DFT results

According to CCSD(T)//ωB97X-D3(BJ), the gas-phase dissociative electron attachment e⁻ + BuPO3H2 → CH3CH2CH2CH2PO2OH + H⁻ (parent molecule: butylphosphonic acid) (remark: not checked against measurements) has a thermochemical threshold energy at 0 K of 4.19 eV.
According to r2SCAN-D4//ωB97X-D3(BJ), the gas-phase dissociative ionization e⁻ + SiCl2(SH) → SiCl2 + SH⁺ + 2 e⁻ (remark: not checked against measurements) has a thermochemical threshold energy at 0 K of 12.64 eV.